Computed values

Formula; Case; Method; Remark; Result
AlCl3 on chlorinated monoclinic HfO2(-111) with 2.3 terminal and 6.9 bridging Cl per nm²; undissociated, 0.76 molecules/nm²; RPBE-D3//r²SCAN+rVV10; not checked against measurements; adsorption energy (against half a free Al2Cl6 molecule) -0.28 eV
AlCl3 adsorbed on GaN(10-10), with one NH2 on each top Ga and one H on each top N; coverage 1.01 per nm², intact; RPBE-D3//r²SCAN+rVV10; not checked against measurements; adsorption energy (against half a free Al2Cl6 molecule) -1.95 eV
free-standing graphene sheet with a six-atom vacancy (one ring), O substituted at its 6 edge sites and one NH3 molecule on top; -; RPBE-D3(0) on r²SCAN+rVV10 geometries; r2SCAN+rVV10 missed its lab check on the few such cases measured; adsorption energy (in its physisorption well, negative if bound) -0.209 eV
AlCl3 on Cl-terminated Ge(111), all top-layer Ge dangling bonds capped by Cl; undissociated, 0.80 molecules/nm²; r²SCAN+rVV10; not checked against measurements; adsorption energy (against half a free Al2Cl6 molecule) 0.35 eV
S adsorbed on Al(111); S coverage 2.0 atoms/nm², lowest-energy site; BEEF-vdW on rescaled rev-vdW-DF2 geometries; the same calculation in rev-vdW-DF2 missed its lab check on pure metals; adsorption energy (S taken from gaseous H2S minus H2, negative if exothermic) -1.78 eV
AlMe2Cl adsorbed on bare Si(100), with buckled dimers (p(2×2)); undissociated, 0.85 molecules/nm²; r²SCAN+rVV10; "this method missed its lab check; partly dissociated, with a bond stretched by over 18%; at best metastable, as a reacted form is lower in r2SCAN+rVV10"; adsorption energy (against half a free [AlMe2Cl]2 molecule) -1.26 eV